First-principles data

DFT-r2SCAN gives YHfSbO₆ in No. 163 (at 300 kelvin) a phonon thermal conductivity of 8.6 W/m·K, a lattice thermal conductivity without isotope scattering of 8.6 W/m·K, a κ_lat (grain size 100 nm) of 5.0 W/m·K, a thermal diffusivity due to phonons of 3.6 mm²/s, a constant-volume volumetric heat capacity ρc_v of 2.38 MJ/(m³ K) and an anharmonic phonon line width in % of frequency (heat-capacity-weighted average) of 1.2.